[r2SCAN+rVV10] Bi1 Ca1 Ge1 H1 O1 Se3 [C2/m]: net spin moment = 0.00 Bohr magnetons per atom
[r2SCAN+U] Co15 F16 O24 Te8 V1 [P1]: net spin moment = 0.00 Bohr magnetons per atom
[r²SCAN] Lu6Nb6C11 [C2/m]: net spin moment = 0.00 Bohr magnetons per atom
[r2SCAN+rVV10] In2 Mg1 S3 Se1 [P41]: net spin moment = 0.00 Bohr magnetons per atom
[r2SCAN+rVV10] YZrBi [I4/mmm]: net spin moment = 0.00 Bohr magnetons per atom
[r²SCAN] Ni1 O8 P2 Ti1 [C2/m]: net spin moment = 0.00 Bohr magnetons per atom
[r2SCAN+rVV10] Hg1 Ir2 S4 [Fd-3m]: net spin moment = 0.00 Bohr magnetons per atom
[r²SCAN] ScTi2NbN4 [Cmmm]: net spin moment = 0.00 Bohr magnetons per atom
[r²SCAN] B1 In3 O6 [Pnma]: net spin moment = 0.00 Bohr magnetons per atom
[r²SCAN] Co2 Cu1 V1 [Fm-3m]: net spin moment = 0.00 Bohr magnetons per atom
[r²SCAN] As1 In1 Mg1 [P21/m]: net spin moment = 0.00 Bohr magnetons per atom
[r²SCAN] RhZnP [Pnma]: net spin moment = 0.00 Bohr magnetons per atom
[r²SCAN] Rb2CaTeO4F2 [I4/mmm]: net spin moment = 0.00 Bohr magnetons per atom
[r2SCAN+rVV10] NdAl3C3 [R3m] (remark: 4f moments left out): net spin moment = 0.00 Bohr magnetons per atom
[r²SCAN] Cl16 Li31 Mn1 O8 [P4mm]: net spin moment = 0.11 Bohr magnetons per atom
[LAK] Cd4 Mg4 S5 Se3 [P-4m2]: net spin moment = 0.00 Bohr magnetons per atom